DFT results

Compound  Space group  System  Functional  Remark  Result
He–Rb pair (neutral atoms, isolated)  -  lowest electronic state found  scalar-relativistic r2SCAN  -  highest occupied molecular orbital (HOMO) energy at r = 2.2 Å -2.31 eV; highest occupied molecular orbital (HOMO) energy at r = 2.4 Å -2.32 eV; highest occupied molecular orbital (HOMO) energy at r = 2.6 Å -2.34 eV; highest occupied molecular orbital (HOMO) energy at r = 2.8 Å -2.36 eV; highest occupied molecular orbital (HOMO) energy at r = 3 Å -2.38 eV; highest occupied molecular orbital (HOMO) energy at r = 3.25 Å -2.40 eV
gas-phase reaction Te(SiH3)2 → Te(SiH3) + SiH3  -  -  ωB97M-V//PBE0-D3(BJ)  spin-orbit coupling is treated only roughly  bond dissociation enthalpy at 298 K 261.9 kJ mol⁻¹; free energy change ΔG for the reaction at 298 K, 1 bar 218 kJ mol⁻¹; free energy change ΔG for the reaction at 500 K, 1 bar 185 kJ mol⁻¹; free energy change ΔG for the reaction at 700 K, 1 bar 153 kJ mol⁻¹
dissociation of adsorbed SiH2OC(CH3)(CHC(CH3)(O)) into acac* and SiH2* on Mo(111)  -  acac: acetylacetonate  r2SCAN+rVV10//rev-vdW-DF2  not checked against measurements  reaction energy E_rxn, non-interacting separate adsorbates -0.49 eV
cubic HfN  Fm-3m  hydrogen interstitial (H(i)), under 1 bar of H2, if no compound forms  RPBE on rescaled r2SCAN geometries  not checked against measurements  common logarithm of the equilibrium H-to-host atom ratio in solid solution at 100 °C -25.5; common logarithm of the equilibrium H-to-host atom ratio in solid solution at 400 °C -15.8; common logarithm of the equilibrium H-to-host atom ratio in solid solution at 800 °C -11.3
thermal ALD of NiSi2 on Si-terminated NiSi2(111) from Ni(tmeda)Cl2, then SiH3Cl  -  doses: 10 Pa for 2 s then 100 Pa for 10 s, with 5 s purges, tmeda: tetramethylethylenediamine  a mean-field microkinetic model on optB88-vdW//rev-vdW-DF2 (worse than guessing on published processes)  this model missed its lab check; growth from the precursor alone may be false; the model has no sink for the precursor's carbon, so any that stays limits growth; some by-products' volatility is assumed; saturation is unsure, as dense layers rebuild the surface; self-limited growth; the amount may depend on the film's assumed reach  net GPC (Ni, 300 °C) 17 atoms/nm²; net GPC (Si, 300 °C) 34 atoms/nm²; net GPC (Ni, 400 °C) 29 atoms/nm²; net GPC (Si, 400 °C) 59 atoms/nm²
clean W(110)  -  reaction Ta(NtBu)(NMe2)3 → Ta(NMe2)3* + NtBu* (Ta(NtBu)(NMe2)3 = (tert-butylimido)tris(dimethylamido)tantalum), 1.13 nm² cell, gas at 10 Pa  transition-state theory on r2SCAN+rVV10  this method missed its lab check on sticking probabilities; crowded by its periodic images; with estimated vibrations  log10 of the prefactor of the reaction from the adsorbed state in s⁻¹ at 250 °C 13.3; log10 k_fwd (k_fwd in s⁻¹, adsorbed reactant) at 250 °C 5.6
hexagonal GaN  P63mc  Y_Ga at the (10-10) IDB* inversion domain boundary, charge 0  r²SCAN  -  Bader charge on Y at the site closest to the fault plane 2.00 e; dNN(Y), site closest to fault plane 2.164 Å; Q_Bader(Y), far from the fault 2.00 e; Y nearest-neighbour distance far from the fault plane 2.174 Å; relaxation volume Ω_rel in the bulk-like region distant from the fault 11.5 Å³
HfO2 (polar orthorhombic, Pca2_1) co-doped with Y on 6.25% and Ti on 3.12% of cation sites, with charge-compensating vacancies on 1.56% of the O sublattice  -  stress-free, one quasi-random Hf29Y2TiO63 cell  LDA  not checked against measurements  B_VRH 233 GPa; arithmetic mean of the Voigt and Reuss shear moduli 109 GPa
amorphous SiO2 with 4.1 OH/nm²  -  bis(ethylbenzene)molybdenum adsorbed on a full inhibitor layer of bis(dimethylamino)dimethylsilane (bound by SiMe2(NMe2)2 + H* → SiC4H12N* + C2H7N; 2.1 per nm²), 1.45 nm² cell  transition-state theory on rev-vdW-DF2//r2SCAN+rVV10  not checked against measurements; one patch of a glass that a learned potential made; the slab has a lower form; with estimated vibrations  log10 of the first-order rate constant for molecular desorption in s⁻¹ at 150 °C 12.5
missing O atom near the interface of amorphous SiO2 with amorphous InGaZnO4, atomistic model 2  -  4.4 Å into the amorphous InGaZnO4 from interface 2, at a site bonded to 1 Ga + 1 In + 1 Zn, Fermi level at the VBM of amorphous InGaZnO4, against O2 molecules  HISS  one site in one model; a nearby site is lower; a lower state of another sort isn't counted; not checked against measurements  defect formation energy in charge state +1 0.96 eV
amorphous Si2N2O  -  reaction Si-O + HF → Si-F + H-O of one molecule with one Si-O bond, at one 1.61 Å bond picked as typical, with the attacked Si bonded to 3 O and 1 N, and the leaving O to 2 Si at an angle of 122° to the bond  r2SCAN on r2SCAN+rVV10 geometries  barely checked against measurements; a learned potential made the glass; other bonds change too; probably about 0.2 eV too low, to judge by coupled cluster on molecules; the highest of 2 saddles; the attacked bond doesn't fully break  reaction barrier measured from the free molecule and the empty glass 1.51 eV; activation energy Ea from the lowest-energy pre-reaction state at the bond 1.73 eV
bare TiN(100)  -  C atom (bonded to H, C and S, and to Ti of the surface; one of 2 alike) of intact adsorbed thiophene, coverage 0.86 per nm²  r2SCAN+rVV10  -  r(C-H) 1.09 Å; C-C bond distance 1.47 Å; r(C-S) 1.85 Å; C–Ti bond length to the surface 2.27 Å; height along the surface normal, measured from the adsorbate-free slab's topmost heavy atom 2.2 Å